DFT results

## MnTiCl₆, ultrathin sheet
HSEsol results
largest spin moment on one atom: 4.517 μB

## ordered Si₀.₅Ge₀.₅ in P6₃mc, -4.5% biaxial strain in the (0001) plane
DFT-r2SCAN results
volume: 19.9 Å³ per atom

## SrSnS2 in P21/c
DFT-r2SCAN results
electron effective mass: 0.31 electron masses

## LiRhAl₂ in Fm3̄m, +2% biaxial strain in the (001) plane, other dimensions held
DFT-PBE results
density of states within about 0.2 eV of the Fermi level: 0.377 states/eV per atom
mean Fermi velocity: 8.022 10⁵ m/s

## Rb₂KAlF₆ in Fm3̄m
TPSS results
calculated band gap: 6.94 eV

## ordered Rb₀.₄K₀.₆Cl in C2/m, -1% biaxial strain in the (001) plane
SevenNet-0+D3(BJ) (machine-learned potential) results
volume: 28.0 Å³ per atom

## HfWCN in R3m
DFT-PBE results
volume: 11.2 Å³ per atom

## ordered Hg₀.₅Zn₀.₅S in P3m1
MACE-MPA-0 (machine-learned potential) results
remark: without LO-TO splitting
highest zone-center phonon: 301 cm⁻¹

## Ca₂TiVO₆ in P4/mmm, at 4.5 GPa
DFT-PBEsol results
remark: doubtful
magnetic moment: 0.04 μB per atom

## VN in P6̄m2, on the lattice of WN
DFT-PBEsol results
remark: without LO-TO splitting
highest zone-center phonon: 431 cm⁻¹

## Y₂CuO₄ in I4/mmm
PW91 results
calculated band gap: 0.00 eV

## ScLaO₃ in C2/c
DFT-PBEsol results
formation energy: -3.63 eV per atom